First-principles data

| crystal | symmetry | theory | remark | result | experiment |
|---|---|---|---|---|---|
| Ni2MnGa | Fm-3m | r2SCAN | - | largest atom-resolved magnetic moment 3.65 μ_B; magnetisation μ_0M 1.15 T; absolute spin polarisation at the Fermi level 57 %; energy by which FM order is favored over the best competing order 40 meV per magnetic atom | ordered moment = 3.86 μB (L2_1, for Mn), saturation magnetisation = 0.603 T (Heusler, 290 K) |
| Na2S6Ti3 | R-3 | r2SCAN+rVV10 | the magnetic order is undecided | largest atom-resolved magnetic moment 0.52 μ_B; magnetisation μ_0M 0.11 T; absolute spin polarisation at the Fermi level 85 %; energy by which FM order is favored over the best competing order 0.0 meV per magnetic atom | - |
| H2Ti | P-62m | r2SCAN | the magnetic order is undecided | largest atom-resolved magnetic moment 0.22 μ_B; magnetisation μ_0M 0.15 T; absolute spin polarisation at the Fermi level 11 %; energy by which FM order is favored over the best competing order 4 meV per magnetic atom | - |
| AuRb | P42/mmc | r2SCAN | the magnetic order is undecided | largest atom-resolved magnetic moment 0.01 μ_B; magnetisation μ_0M 0.01 T; absolute spin polarisation at the Fermi level 17 % | - |